Within DFT (r2SCAN), Ca2LiGe (space group F-43m) (remark: doubtful) is found to have a mean Fermi speed of 4.610 10⁵ m/s.
Within DFT (PBEsol), NbSi2Ti (space group Cmmm) (lattice fixed to that of HfTiSi2) (remark: doubtful) is found to have a mean Fermi speed of 3.889 10⁵ m/s.